We ran r2SCAN+U, scaled to measurement on O4 S1 Sr1 (space group Cmcm) (ion: Mn2+) and found that its Mn²⁺ luminescence energy from r2SCAN+U is 2.54 eV.
When double perovskite Ba2CaTeO6 is calculated with HSE06, the theoretical smallest valence-to-conduction band separation at the same k-point is 5.22 eV and the theoretical band gap in the presence of spin-orbit coupling is 5.22 eV.
We ran r2SCAN on a (0001) slab of terbium cobalt phosphide (TbCoP) (space group P63/mmc) (without spin polarization) and found that its γ_surf is 1.81 J/m^2.
We ran r2SCAN on a (10-2) slab of barium iridium arsenide (BaIrAs2) (space group P21/m) and found that its workfunction is 3.55 eV.
We ran r2SCAN0 on barium calcium mercury bromide (Ba7Ca16HgBr48) (space group Cm) and found that its V/N is 36.6 Å³ per atom.
When silver copper aluminum sulfide (AgCuAl2S4) (space group I-4) is calculated with r2SCAN+rVV10, the crystal density is 3.76 g/cm³, the E_compound − E_competing phases is 15 meV/atom and the energy of cohesion is 4.31 eV atom⁻¹.
When As1 Bi1 Se3 (space group C2/m) is calculated with r2SCAN+D4, the crystal density is 6.35 g/cm³ and the E_compound − E_competing phases is 43 meV/atom.
We ran r2SCAN on a (10-10) slab of Ni2Zn3Sn2 intermetallic (space group P63/mmc) (without spin polarization) and found that its γ_surf is 0.96 J/m^2.
We ran r2SCAN+rVV10 on C3 La1 O1 (space group P-3m1) and found that its shear modulus is 87 GPa and its modulus of elasticity is 222 GPa.
We ran r2SCAN on a N interstitial (N_{i}) in SrLa3Al8 intermetallic (space group R3m) and found that its single-atom nitrogen binding energy in the host is 1.02 eV, its relaxation volume Ω_rel of an interstitial nitrogen atom is 11.8 Å³ and its change in total magnetization of the cell upon insertion of one N atom is 0.00 μB.
When CO2 (space group R-3c) is calculated with r2SCAN, the r2SCAN high-frequency relative permittivity is 2.01.
When B2 Fe1 O6 Tl1 (space group R-3) is calculated with r2SCAN+U, the crystal density is 6.14 g/cm³ and the E_compound − E_competing phases is -5 meV/atom.